DFT results

DFT (r2SCAN) run on SnSi2 (space group P3m1, #156), lattice parameters set to GeSi2 values finished: DOS within ~0.2 eV of EF = 0.060 states/eV per atom
DFT (PBE) run on C40 TaSi2, biaxially strained by -0.75% in the (11-20) plane finished: DOS within ~0.2 eV of EF = 0.323 states/eV per atom
optB88-vdW run on WReSe4 (space group P-6m2, #187) finished: DOS within ~0.2 eV of EF = 0.564 states/eV per atom
DFT (PBEsol) run on A15 Nb3Sn (space group Pm-3n, #223), under 3 GPa finished: DOS within ~0.2 eV of EF = 1.428 states/eV per atom
r²SCAN+rVV10 run on Fe3Co4 (space group R-3m, #166) finished: DOS within ~0.2 eV of EF = 1.451 states/eV per atom
DFT (PBEsol) run on PdCuAuSn (space group Pmm2, #25) finished: DOS within ~0.2 eV of EF = 0.366 states/eV per atom
PW91 run on NaTiO2 (space group R-3m, #166) finished: DOS within ~0.2 eV of EF = 0.607 states/eV per atom, mean Fermi velocity ⟨vF⟩ = 1.947 10⁵ m/s, spin polarisation near the Fermi level = 57.76 %, largest local spin magnetic moment μ_spin = 0.427 μ_B
DFT (PBE) run on D022 TaPd3 (space group I4/mmm, #139) finished: DOS within ~0.2 eV of EF = 0.377 states/eV per atom, mean Fermi velocity ⟨vF⟩ = 5.134 10⁵ m/s
SCAN run on hexagonal FeTe (space group P63/mmc) finished: DOS within ~0.2 eV of EF = 0.806 states/eV per atom, mean Fermi velocity ⟨vF⟩ = 3.343 10⁵ m/s, spin polarisation near the Fermi level = -32.72 %, largest local spin magnetic moment μ_spin = 2.148 μ_B; vs observed: FeTe (P4/nmm): ordered moment 2 μB (for Fe, approximate, slightly off-stoichiometric)
SCAN run on MnFePt6 (space group P4/mmm), +1.6% biaxial strain in the (100) plane, other dimensions held finished: DOS within ~0.2 eV of EF = 0.601 states/eV per atom, spin polarisation near the Fermi level = 8.08 %, largest local spin magnetic moment μ_spin = 4.101 μ_B
DFT (r2SCAN) run on L11 NiCu (remark: doubtful) finished: DOS within ~0.2 eV of EF = 0.798 states/eV per atom
DFT (r2SCAN) run on Li2AuP (space group P6_3/mmc, #194), biaxially strained by +2.4% in the (0001) plane finished: DOS within ~0.2 eV of EF = 0.064 states/eV per atom, strain-induced change in total energy = 11.49 meV/atom, mean in-plane stress σ∥ (positive = tensile) = 4.682 GPa